Simulation summary

With PBE, we obtain for SnSi2Ge3 (P3m1, #156) (+3% (0001) biaxial strain) a volume of 25.9 Å³ per atom. Calculations on MgZrTa2O8 (Cm, #8) with PET-OMAD-S+D3(BJ) (machine-learned potential) yield a volume of 12.2 Å³ per atom. Calculations on KRbAu2O4 (Amm2, #38) (under biaxial strain of -3% in the (001) plane, other dimensions fixed) with r2SCAN yield a calculated band gap of 1.84 eV. With RPBE, we obtain for zinc-blende SiGe a calculated smallest direct gap of 1.065 eV.